Au<sub>2</sub>MgS<sub>2</sub>Se<sub>2</sub>Si (C2)
functional: PBEsol
mean Au-site bond distance (CN = 4): 2.691 Å

Au<sub>2</sub>SiTe<sub>3</sub> (Cm)
functional: PBEsol
mean Au-site bond distance (CN = 4): 2.691 Å

Al<sub>2</sub>Au<sub>2</sub>SeTe<sub>3</sub> (C2)
functional: r2SCAN
mean Au-site bond distance (CN = 4): 2.724 Å

Au<sub>2</sub>HgS<sub>3</sub>SeSi (Cm), in the unit cell of Ag<sub>2</sub>HgSiS<sub>3</sub>Se
functional: PBEsol
remark: doubtful
mean Au-site bond distance (CN = 4): 2.642 Å

AuCdAlTe3 (Cm)
functional: PBEsol
mean Au-site bond distance (CN = 4): 2.709 Å

Au4CoSn2S7 (C2)
functional: HSE06
remark: not the ground state
mean Au-site bond distance (CN = 4): 2.763 Å

Au<sub>2</sub>Ba<sub>2</sub>SeTe<sub>2</sub> (C2/m)
functional: HSE06
mean Au-site bond distance (CN = 4): 2.903 Å

MgAu2SiS2TeSe (Cc)
functional: r2SCAN
mean Au-site bond distance (CN = 4): 2.661 Å